First-principles data

O-terminated TiN(111) (1 ML of O on the sites of the next N layer, with H on one third of the O atoms), Hf atom (bonded to 4 F, and to O of the surface) of intact adsorbed HfF4, coverage = 1.08/nm2 by r2SCAN on r2SCAN+rVV10 geometries (remark: an idealized termination) -> Bader effective charge of hafnium in the ground state 2.75 e, Bader charge on Hf in the core-hole state, including the charge of the hole 2.72 e, Bader electrons gained by the adsorbate upon core-hole creation (overestimates the charge transfer) 0.80